Calculated properties

According to PBEsol, Ba2GaNbO6 [Fm-3m, cubic] (remark: doubtful) has a conduction-band effective mass of 1.59 mₑ.